DFT results

1. tetragonal Sc5Ag4Ga (P4/mmm): r2SCAN meta-GGA product of resistivity and electron mean free path along the least favourable axis 19.9 ×10⁻¹⁶ Ω m²
2. orthorhombic Sr6Zn2In (Immm): r2SCAN meta-GGA product of resistivity and electron mean free path along the least favourable axis 45.8 ×10⁻¹⁶ Ω m², transport spin polarization 14 %
3. tetragonal Ni2BiS (I-42d): r2SCAN meta-GGA product of resistivity and electron mean free path along the least favourable axis 30.3 ×10⁻¹⁶ Ω m²
4. orthorhombic RhPd5Pt6 (Immm): r2SCAN meta-GGA product of resistivity and electron mean free path along the least favourable axis 7.45 ×10⁻¹⁶ Ω m², transport spin polarization 25 %
5. tetragonal Ti4Bi2P (I4/mcm): r2SCAN meta-GGA product of resistivity and electron mean free path along the least favourable axis 30.5 ×10⁻¹⁶ Ω m²
6. VCr2Ni9 (P4/mmm): r2SCAN meta-GGA product of resistivity and electron mean free path along the least favourable axis 31.5 ×10⁻¹⁶ Ω m², transport spin polarization 40 %
7. monoclinic Y4PI5 (C2/m): r2SCAN+rVV10 product of resistivity and electron mean free path along the least favourable axis 277 ×10⁻¹⁶ Ω m²
8. rhombohedral CaCo2Ga (R-3m): r2SCAN meta-GGA product of resistivity and electron mean free path along the least favourable axis 225 ×10⁻¹⁶ Ω m²